Simulation summary

MACE-MPA-0 (machine-learned potential) run on Zr2FeIn (No. 123) finished: shear modulus (VRH average) = 26.34 GPa, Hill Young's modulus E_H = 72.89 GPa, elastic tensor component C11 = 171.9 GPa, elastic tensor component C12 = 51.22 GPa, elastic tensor component C13 = 86.47 GPa, elastic tensor component C33 = 148.4 GPa
HSE06+D3(BJ) run on Sb2SSeTe (No. 12), 2D sheet, thickness of 3 layers finished: calculated band gap = 0.4 eV
r2SCAN run on Ga2B4AsSb5 (Pmm2) finished: lattice parameter a = 3.838 angstrom, b = 11.62 angstrom, cell length c = 5.528 angstrom, mass per unit volume = 5.836 g/cm^3, average nearest-neighbor distance ⟨d_NN⟩ = 2.307 angstrom, average nearest-neighbor distance around B (CN = 4) = 2.306 angstrom
r2SCAN run on Zn3PbSe4 (No. 221) finished: bulk modulus K = 68 GPa
r2SCAN run on Cs3CdCl5 (No. 140), Vac_Cs⁰ (8-fold site), supercell size: 36 atoms finished: average displacement of first-nearest-neighbor atoms away from the defect site = 0.123 angstrom, maximum host-atom displacement = 0.245 angstrom
HSE06 run on W2OF8 (No. 12), Ta_W, 1 out of 6 (remark: doubtful: it includes the strain energy of another functional's geometry) finished: substitution energy = -3.7 eV
r2SCAN+D3(BJ)-ATM run on Y5InSe4 (I4/m), (110) surface, 12.9 Å film finished: calculated band gap = 0.0 eV
HSE06 run on Rb6Zr3S2F16 (P1), middle pair finished: calculated largest spacing between adjacent energy levels near the Fermi level = 3.971 eV, calculated energy separation between the highest filled and lowest empty states = 3.971 eV
SevenNet-0 (machine-learned potential) run on Ti3AgAl4 (No. 10), Vac_Ag⁰, supercell size: 32 atoms, reference: pure elements finished: energy of formation = 0.5 eV
PBEsol run on Cu2MnGeS4 (I-42m), Hg substituting for Cu, 1 in 8 finished: electronic density of states near the Fermi level (within about 0.4 eV) = 0.160 states/eV per atom, spin polarisation in the vicinity of the Fermi level = -55.47 %, total spin moment per cell = 19 μ_B, maximum local spin moment = 3.901 μ_B
HISS run on ordered Cd0.25Hg0.75Te (11-20) surface (No. 160), 6.9 Å thick film finished: calculated band gap = 1.8 eV
r2SCAN-L run on VNi2Ge (010) surface (No. 11), 5.7 Å thick film finished: WF = 4.6 eV
r2SCAN run on YPd9In2 (P4/mmm), neutral In vacancy, 24-atom cell finished: average displacement of first-nearest-neighbor atoms away from the defect site = -0.037 angstrom, maximum host-atom displacement = 0.090 angstrom
HSE06 run on Ti5Co (No. 194), Vac_Co⁰, 36-atom cell, Ti-rich growth conditions (remark: doubtful: it includes the strain energy of another functional's geometry) finished: energy of formation = 1.3 eV
EAM (force field) run on CoPdNi2 (No. 160) finished: V/N = 12 A^3/atom
PET-OMat-S (machine-learned potential) run on Ag4SnBi (No. 216), In_Bi, 1 out of 4 finished: substitution energy = 0.0 eV
PBEsol run on LiBa5Nb4O15 (No. 166), F_O (site 1 of 3), 1 out of 15 finished: substitution energy = 0.5 eV
DD-r2SCANH run on MgV2O6 (No. 12), Zn_V, 1 out of 6 (remark: doubtful: the run may have ended in a false, metastable or unconverged electronic or spin state) finished: total spin moment per cell = 1 μ_B, maximum local spin moment = 1.490 μ_B
EAM (force field) run on NiCu2Al2 (No. 8) finished: min. optical phonon freq. at Γ (imag. as negative) = 124.3 cm^-1
PBEsol run on Cu8Al, (100) thin film, t_film ≈ 8 Å, surface ∥ parent {110}_cubic, outermost Cu → Ni (remark: doubtful) finished: electronic density of states near the Fermi level (within about 0.2 eV) = 0.822 states/eV per atom
r2SCAN+rVV10 run on FeGa3 (No. 136), Mg_Ga (3-fold site), 1 out of 24 (remark: doubtful) finished: calculated largest spacing between adjacent energy levels near the Fermi level = 0.279 eV, calculated energy separation between the highest filled and lowest empty states = 0.279 eV
PBEsol run on AlB2-type ScB2 (P6/mmm), K substituting for Sc, 1 in 8 finished: substitution energy = 7.3 eV
AM05 run on C2NH8Br (No. 11), Te_Br, 1 out of 4 finished: total spin moment per cell = 1 μ_B, maximum local spin moment = 0.434 μ_B
r2SCAN run on MnFe3Al2B4 (No. 8) finished: calculated band gap = 0.0 eV